r2SCAN with HSE06 band edges gives a missing Nd atom (VNd) in NdBa₂SbO₆ (R-3, #148) a non-4f unpaired-electron count for net charge 0 of 1 and a non-4f unpaired-electron count for net charge -1 of 0.00.